Simulation summary

CaFe₄O₇ (space group P3̄); r2SCAN+U; largest local moment: 3.97 Bohr magnetons; μ_0M: 0.14 T; energy of the lowest non-ferromagnetic order relative to the ferromagnetic state: -157 meV per magnetic atom; vs lab value: CaFe4O7 (phase not stated): saturation magnetisation = 0.129 T (single crystal, stabilized with 3.0 mole-% Gd2O3, from ferromagnetic resonance study)
CaFe₂B₄ (space group Immm); r²SCAN (remark: the magnetic order is undecided); largest local moment: 2.37 Bohr magnetons; μ_0M: 0.75 T; absolute spin polarisation at the Fermi level: 33 %; energy of the lowest non-ferromagnetic order relative to the ferromagnetic state: 0.0 meV per magnetic atom
Sc₂MnRh (space group Fm3̄m); r²SCAN; largest local moment: 4.04 Bohr magnetons; μ_0M: 0.65 T; absolute spin polarisation at the Fermi level: 2 %; energy of the lowest non-ferromagnetic order relative to the ferromagnetic state: 17 meV per magnetic atom
V₁₇S₃₂ (space group C2/m); r²SCAN; largest local moment: 1.76 Bohr magnetons; μ_0M: 0.28 T; absolute spin polarisation at the Fermi level: 100 %; energy of the lowest non-ferromagnetic order relative to the ferromagnetic state: 5 meV per magnetic atom
Sc₄Fe₃Co₅ (space group P6̄m2); r²SCAN; largest local moment: 2.59 Bohr magnetons; μ_0M: 0.84 T; absolute spin polarisation at the Fermi level: 49 %; energy of the lowest non-ferromagnetic order relative to the ferromagnetic state: 82 meV per magnetic atom
CoIr2 (space group R-3m); r²SCAN (remark: the magnetic order is undecided); largest local moment: 2.07 Bohr magnetons; μ_0M: 0.63 T; absolute spin polarisation at the Fermi level: 8 %; energy of the lowest non-ferromagnetic order relative to the ferromagnetic state: 1 meV per magnetic atom
CaHg₁₀TcTe₄S₈ (space group P1); r2SCAN+rVV10; largest local moment: 2.90 Bohr magnetons; μ_0M: 0.00 T; energy of the lowest non-ferromagnetic order relative to the ferromagnetic state: -46 meV per magnetic atom
Ni₃Pt₂ (space group P4mm); r²SCAN; largest local moment: 0.96 Bohr magnetons; μ_0M: 0.59 T; absolute spin polarisation at the Fermi level: 71 %; energy of the lowest non-ferromagnetic order relative to the ferromagnetic state: 4 meV per magnetic atom
LiY₇Ni₇TiF₄₀ (space group P1); HSE06 (remark: the magnetic order is undecided); largest local moment: 1.76 Bohr magnetons; μ_0M: 0.03 T; energy of the lowest non-ferromagnetic order relative to the ferromagnetic state: -6 meV per magnetic atom
Gd₃Bi₅O₁₂ (space group I4̄3m); r²SCAN (remark: the magnetic order is undecided); largest local moment: 6.86 Bohr magnetons; μ_0M: 0.24 T; energy of the lowest non-ferromagnetic order relative to the ferromagnetic state: -1 meV per magnetic atom
Ba₂CaLaRu₂Ta₂O₁₂ (space group P4₂/nnm); r²SCAN (remark: the magnetic order is undecided); largest local moment: 0.33 Bohr magnetons; μ_0M: 0.05 T; absolute spin polarisation at the Fermi level: 100 %; energy of the lowest non-ferromagnetic order relative to the ferromagnetic state: 2.5 meV per magnetic atom
Ru₂ZnAl₂ (space group I4mm); r²SCAN (remark: the magnetic order is undecided); largest local moment: 0.39 Bohr magnetons; μ_0M: 0.08 T; absolute spin polarisation at the Fermi level: 30 %; energy of the lowest non-ferromagnetic order relative to the ferromagnetic state: 0.0 meV per magnetic atom